Computed values

BiAsSe3 [Pnma, #62] by r²SCAN+D4 -> density 6.35 g/cm³, energy above competing phases 36 meV/atom
Zn24Ca7GeO32 [P1, #1] by B3LYP -> density 4.70 g/cm³, energy above competing phases 97 meV/atom
Cs12ScIr3F28 [Immm] by r2SCAN -> density 4.98 g/cm³, energy above competing phases -8 meV/atom, cohesive energy 4.05 eV/atom, states at Fermi level 0.35 per eV per atom
InCdAgS3 [I-42d, #122] by r2SCAN -> density 4.81 g/cm³, energy above competing phases 3 meV/atom, cohesive energy 3.17 eV/atom
Mo8RuZr7O32 [I-42m, #121] by r²SCAN+U -> density 6.70 g/cm³, energy above competing phases 60 meV/atom
Tm2InTe [Cmcm] by r²SCAN+rVV10 -> density 8.97 g/cm³, energy above competing phases -24 meV/atom, states at Fermi level 0.44 per eV per atom
Ga3AuMg3 [C2/m, #12] by r2SCAN -> density 6.01 g/cm³, energy above competing phases 19 meV/atom, cohesive energy 2.72 eV/atom, states at Fermi level 0.27 per eV per atom
Zr2Hf2C3 [P4/mmm, #123] by r2SCAN -> density 9.45 g/cm³, energy above competing phases 153 meV/atom, cohesive energy 7.54 eV/atom, states at Fermi level 0.23 per eV per atom
red lead (Pb3O4) by r2SCAN -> density 8.64 g/cm³, energy above competing phases -25 meV/atom, cohesive energy 3.97 eV/atom [expt.: density = 9.1 g/cm³ (minium, given as specific gravity), cohesive energy = 3.3927 eV per atom (tetragonal, 0 K)]
Ga2BaSe4 [Cccm, #66] by r²SCAN+rVV10 -> density 4.91 g/cm³, energy above competing phases -29 meV/atom, cohesive energy 4.00 eV/atom [expt.: density = 4.78 g/cm³ (SrAl2Se4 type, directly measured density)]
C14 Cr2Ta by LDA -> density 12.02 g/cm³, energy above competing phases 13 meV/atom, states at Fermi level 0.86 per eV per atom [expt.: density = 11.2 g/cm³ (C14)]
Nb4As3 [Cmcm, #63] by PBEsol -> density 8.29 g/cm³, energy above competing phases 25 meV/atom, states at Fermi level 0.56 per eV per atom